DFT-PBEsol run on Cs3NbSe3Te [R3m] finished: directionally averaged hole effective mass (harmonic mean) = 1.522 m_0, Hill shear modulus = 5.69 GPa, polycrystalline Young's modulus (Hill) = 14.89 GPa, elastic constant C11 = 15.34 GPa, elastic constant C12 = 7.95 GPa, elastic constant C13 = 13.61 GPa
DFT-r2SCAN run on Nb3Ge5As [C2] finished: density ρ = 8.146 g/cm^3, average distance from each atom to its closest neighbor = 2.649 Å, a = 4.995 Å, b lattice parameter = 8.655 Å, c-axis length = 6.761 Å, lattice parameter β (conventional cell) = 90.49 deg